First-principles data

1. *SiHN(C(CH3)(NCH3))(CH3) → *Me-amd + *SiH over Ni(111), Me-amd: N,N'-dimethylacetamidinate: rev-vdW-DF2 (remark: this method missed its lab check) barrier height from the adsorbed reactant to the transition state 0.21 eV
2. dissociative ionization of gas-phase BBrI by electron impact to give BBr⁺ + I + 2e⁻: PBE0-D3(BJ)//ωB97X-D3(BJ) (remark: not checked against measurements) Eth (thermochemical, 0 K) 11.77 eV
3. amorphous In-Ga-Zn-O (In:Ga:Zn = 1:1:4), Zn atom (bonded to 4 O; 3.34 Å from the defect) at an O vacancy (charge 0; the missing O was bonded to 4 Zn; nearest metals Zn at 1.5 Å, Zn at 1.8 Å, Zn at 1.9 Å, Zn at 3.2 Å and Zn at 3.3 Å): r2SCAN meta-GGA (remark: not checked against measurements; a learned potential made the glass; with the core hole its sign may differ) Zn 1s XPS binding energy shift (initial-state approximation) referenced to the mean of all Zn sites in the defect-free film 0.13 eV, initial-state Zn 1s core-level binding energy shift relative to the same atom in the defect-free structure 0.03 eV
4. CHC(C)NH2 adsorbed on the Co (0001) facet: rev-vdW-DF2 (remark: this method missed its lab check) formation energy E_f with respect to gaseous CH4, NH3 and H2 3.61 eV